Cs<sub>2</sub>RbKCd<sub>4</sub>P<sub>4</sub> (#12), biaxial ε<sub>∥</sub> = +2%, (010) plane
functional: DFT-PBEsol
strain-induced change in total energy: 4.196 meV per atom
mean in-plane stress σ<sub>∥</sub> (positive = tensile): 1.194 GPa

InGa<sub>4</sub>Al<sub>2</sub>Sb<sub>7</sub> (#160), biaxial ε<sub>∥</sub> = -4.5%, (0001) plane
functional: PET-OMAD-S (machine-learned potential)
strain-induced change in total energy: 40.28 meV per atom
mean in-plane stress σ<sub>∥</sub> (positive = tensile): -5.107 GPa

K4Au2PBi (Amm2), -2% uniaxial strain along [100]
functional: PET-OMAD-S (machine-learned potential)
strain-induced change in total energy: 0.518 meV per atom
σ<sub>uniaxial</sub> (tensile > 0): -0.218 GPa

Co<sub>4</sub>Al<sub>3</sub>Si (#146), +5.4% [1-100]/[0001] shear strain
functional: PET-OMat-S (machine-learned potential)
strain-induced change in total energy: 8.951 meV per atom
shear stress σ<sub>s</sub>: 4.544 GPa

TiMoCo<sub>6</sub> (#187), biaxial ε<sub>∥</sub> = -2%, (0001) plane
functional: SevenNet-l3i5 (machine-learned potential)
strain-induced change in total energy: 11.04 meV per atom
mean in-plane stress σ<sub>∥</sub> (positive = tensile): -7.916 GPa

Zr2PbP (P63/mmc), -1.5% biaxial strain in the (10-10) plane, other dimensions held
functional: DFT-r2SCAN
strain-induced change in total energy: 7.159 meV per atom
mean in-plane stress σ<sub>∥</sub> (positive = tensile): -3.668 GPa

In<sub>2</sub>Cu<sub>3</sub>SnSb<sub>3</sub> (#8), +3% uniaxial strain parallel to [010]
functional: PET-MAD-S 1.6 (machine-learned potential)
strain-induced change in total energy: 1.004 meV per atom
σ<sub>uniaxial</sub> (tensile > 0): 0.358 GPa

Ba<sub>2</sub>Au<sub>4</sub>Zn<sub>3</sub>Ga (#115), biaxial ε<sub>∥</sub> = +1.5%, (001) plane
functional: DFT-PBEsol
remark: doubtful
strain-induced change in total energy: 0.874 meV per atom